Computed values

[r²SCAN+D4] orthorhombic BiSbSe3 [Pnma, No. 62]: net magnetic moment μ = 0.00 μB/atom
[optB86b-vdW] hexagonal K3Bi [P63/mmc, No. 194]: net magnetic moment μ = 0.00 μB/atom
[r²SCAN+rVV10] Cs8Cu16V7WSe32 [P1, No. 1] (remark: the magnetic order is undecided): net magnetic moment μ = 0.02 μB/atom
[B3LYP] Ba7NiW8O32 [P1, No. 1] (remark: the magnetic order is undecided): net magnetic moment μ = 0.04 μB/atom
[r2SCAN meta-GGA] rhombohedral Cr2Se3 [R-3]: net magnetic moment μ = 1.20 μB/atom
[r2SCAN meta-GGA] LuCu4Al8 [I4/mmm, No. 139]: net magnetic moment μ = 0.00 μB/atom
[r2SCAN meta-GGA] SrYCl5 [C2/c, No. 15]: net magnetic moment μ = 0.00 μB/atom
[HSEsol] Y3GaO6 [Cmc21, No. 36]: net magnetic moment μ = 0.00 μB/atom